{"formula": "LiAc2SbS6", "sg": "P21/c", "xc": "r2SCAN", "Li-site V_zz [×10²¹ V/m²]": 0.048, "η of the EFG at Li": 0.82, "absolute value of the nuclear quadrupole coupling constant of lithium [MHz]": 0.047, "highest NQR transition frequency for Li [MHz]": 0.026, "Ac-site V_zz [×10²¹ V/m²]": -11.1, "η of the EFG at Ac": 0.70}